First-principles data

LaMgPtGe2 in I-4m2 by WC (remark: doubtful: it includes the strain energy of another functional's geometry) -> formation enthalpy -0.84 eV/atom
rhombohedral CuPtO3 in R-3 by PBEsol -> formation enthalpy -0.54 eV/atom
tetragonal Ge4SSe2Te in P4/mmm by BLYP -> formation enthalpy -0.16 eV/atom
In3YSb2S6 in Cm by rMS-RPBEl (remark: doubtful: it includes the strain energy of another functional's geometry) -> formation enthalpy -0.55 eV/atom
monoclinic SrCaYAgSe4 in P2/m by MS0 -> formation enthalpy -1.70 eV/atom
α-Zr2N2S by PET-OMAD-S (machine-learned potential) -> formation enthalpy -1.86 eV/atom
tetragonal ZrIn2Al in I-4m2 by LAK -> formation enthalpy -0.27 eV/atom
triclinic Ba2Sr2Ti2Te3Se5 in P1 by PBEsol -> formation enthalpy -1.48 eV/atom
trigonal Hf2Ti2CN3 in P3m1 by HSE06 -> formation enthalpy -1.46 eV/atom
tetragonal MnCuZn6 in P4/mmm by HSE06 -> formation enthalpy -0.04 eV/atom
rhombohedral CdZn3S2Te2 in R3m by PET-OMat-S (machine-learned potential) -> formation enthalpy -0.53 eV/atom
beta-PbO by LDA -> formation enthalpy -1.39 eV/atom [measured: formation enthalpy = -218 kJ/mol (298 K, yellow form)]
rhombohedral SrIrGe2 in R-3m by PBEsol -> formation enthalpy -0.55 eV/atom
triclinic Pt4AsP6N in P1 by LAK (remark: doubtful: it includes the strain energy of another functional's geometry) -> formation enthalpy -0.50 eV/atom
trigonal ordered TiSi0.5Ge1.5 in P3m1 by PET-MAD-S 1.6 (machine-learned potential) (remark: doubtful: it relaxed to a cell whose proportions differ from the given one's by over 8%) -> formation enthalpy 0.36 eV/atom
trigonal HfTa4NbC6 in P3m1 by rSCAN -> formation enthalpy -0.83 eV/atom
tetragonal LaRuSi in P4/nmm by PET-OMat-S (machine-learned potential) -> formation enthalpy -0.79 eV/atom
CoIr3Sb4Te4 in R3 by SCAN (remark: doubtful: it includes the strain energy of another functional's geometry) -> formation enthalpy -0.42 eV/atom
tetragonal Hf2RhCu3 in P4mm by PBEsol -> formation enthalpy -0.35 eV/atom
tetragonal Zr2HfGeO8 in I-4 by PBEsol -> formation enthalpy -3.13 eV/atom
rhombohedral Sn3STe5 in R3 by HSE06+D3(BJ) (remark: doubtful: it relaxed to a cell whose proportions differ from the given one's by over 8%) -> formation enthalpy -0.20 eV/atom
tetragonal ScCuAl2 in P4/mmm by AM05 -> formation enthalpy -0.36 eV/atom
monoclinic ZrTaWMo in Pm by PBEsol -> formation enthalpy 0.05 eV/atom
tetragonal YMn2Pb2 in I4/mmm by PBEsol (remark: not the ground state) -> formation enthalpy 0.20 eV/atom
triclinic Co2AsPO8 in P-1 by r2SCAN+D3(BJ) -> formation enthalpy -1.47 eV/atom
cubic HfAuLi2 in F-43m by PBEsol -> formation enthalpy -0.19 eV/atom
B2PAs in I-42d by vdW-DF2 -> formation enthalpy -0.16 eV/atom
LaAu4In in F-43m by r2SCAN -> formation enthalpy -0.52 eV/atom
tetragonal TbSF in P4/nmm by PBEsol -> formation enthalpy -3.01 eV/atom
rhombohedral BeHg3SeTe3 in R3m by PET-OMat-S (machine-learned potential) -> formation enthalpy -0.16 eV/atom
rhombohedral YNiGa2 in R-3m by PET-OMat-S (machine-learned potential) -> formation enthalpy -0.58 eV/atom
RbClF2 in R-3m by LDA (remark: doubtful: it includes the strain energy of another functional's geometry) -> formation enthalpy -1.88 eV/atom